With DFT-r2SCAN, we obtain for the (1 0 0) surface plane of Ta₂Zr₃C₅ in C2/m (14.0 Å thick layer) an electronic DOS in a window of about ±0.2 eV centered on the Fermi energy of 0.378 states/eV per atom.
Calculations on Ti substituting for V in C15 TaV2 in Fd-3m (1 in 16) with WC (remark: doubtful: it includes the strain energy of another functional's geometry) yield a substitutional energy of 0.6 eV.